First-principles data

With GAM, we obtain for KAg₂Cl₃ [Immm, no. 71] an enthalpy of formation of -1.1 eV/atom.
With r²SCAN+D3(BJ), we obtain for Li₂TlGaTe₄ [I4̄, no. 82] an enthalpy of formation of -0.6 eV/atom.
With r²SCAN+SOC, we obtain for LuAl [Pm3̄m, no. 221] an enthalpy of formation of -0.4 eV/atom.
Calculations on Be₃Zn₅S₅Se₃ [P3m1, no. 156] with PBEsol yield an enthalpy of formation of -0.8 eV/atom.